Simulation summary

At the r²SCAN ΔSCF level, Cl on C's site next to Sc on Si's site in 4H-SiC (P63mc) (4H polytype, charge +2, on the C site with 4 Si at 1.89 Å and the Si site with 4 C at 1.88 to 1.89 Å, atom: Cl with 3 Si at 2.28 Å and 1 Sc at 2.49 Å, part of the defect) (remark: such values missed their lab check, which had only other elements) shows a core-level Cl 2p binding-energy shift (relative to Cl on C's site at charge +3) of -0.41 eV, an initial-state part of the Cl 2p shift (relative to Cl on C's site at charge +3) of -0.50 eV and a final-state (screening) part of the Cl 2p shift (relative to Cl on C's site at charge +3) of 0.09 eV.